Calculated properties

With GGA-PBEsol, we obtain for orthorhombic SrGa$_{2}$O$_{4}$ (Pnma) an effective mass of electrons of 0.28 mₑ.
With rVV10, we obtain for trigonal SnGe$_{2}$SeTe$_{2}$ (P3m1) an effective mass of electrons of 0.24 mₑ.
With GGA-PBEsol, we obtain for orthorhombic Ga$_{5}$P$_{4}$As (Imm2) (remark: doubtful) an effective mass of electrons of 0.34 mₑ.
Calculations on BaSr2CoSi2O8 (P-3m1) with PBEsol+U+SOC yield an effective mass of electrons of 2.01 mₑ.